Hf2TaAg (P4/mmm) by r2SCAN meta-GGA => resistivity times mean free path along worst axis 34.0 ×10⁻¹⁶ Ω m²
Co2FeRhSe6 (R3) by r2SCAN meta-GGA => resistivity times mean free path along worst axis 60.2 ×10⁻¹⁶ Ω m², spin polarisation of current -33 %